Simulation summary

* ZnO, Ag-Ga pair (Ag_Zn–Ga_Zn), charge 0, atom: Ag with 4 O at 2.24 to 2.37 Å, part of the defect: PBEsol ΔSCF on r2SCAN geometries (remark: such values missed their lab check, which had only other elements) Ag 3d binding energy minus that of silver substituting for zinc in charge state -1 0.48 eV
* m-HfO₂, Al-S pair (Al_Hf–S_O), charge -1, on the O site with 4 Hf at 2.14 to 2.25 Å, atom: Hf with 6 O at 2.02 to 2.25 Å and 1 S at 2.48 Å, 2.5 Å from the defect: r2SCAN ΔSCF (remark: such values missed their lab check, which had only other elements; the frozen core may make Hf's shifts 10 to 20% too large) E_B(Hf 4f) − E_B(Hf 4f, perfect crystal) -0.61 eV, initial-state term of ΔE_B(Hf 4f) (defective minus perfect crystal) -0.49 eV, final-state term of the Hf 4f CLS (referenced to the defect-free bulk) -0.12 eV
* O interstitial near the interfaces of HfO₂ on SiO₂ on Si(110), 4.0 Å into the amorphous HfO2 from interface 3, the second interface of SiO2 with HfO2, bonded to 2 Hf + 1 O at charge 0, bonded to 3 Hf at charge -2: TASK (remark: one site in one model; one charge is only metastable; the defect moves or rebonds away from this site; its depth differs with its charge; the same calculation in HSE06 missed its lab check) 0/-2 CTL with respect to the VBM of Si -1.93 eV
* the reaction SiN(CH3)2* → N(CH3)2* + Si* on Mo/Si-terminated tetragonal MoSi2(110): rev-vdW-DF2 (remark: not checked against measurements) reaction energy relative to isolated adsorbed species, without coadsorbate interactions 0.02 eV